Computed values

Compound	Symmetry	Case	Method	off-center displacement of Al [Å]
diamond (C)	-	substitutional Al, q = -1	DFT (r2SCAN)	0.00
wurtzite InN	-	Al-on-In substitution, zero net charge	DFT (r2SCAN)	0.01
zinc-blende Ge0.5Si0.5	-	Al-on-Si substitution, modeled as ordered, charge state q = -1	DFT (r2SCAN)	0.00
wurtzite GaN	P63mc	Al on Ga's site, neutral	DFT (r2SCAN)	0.01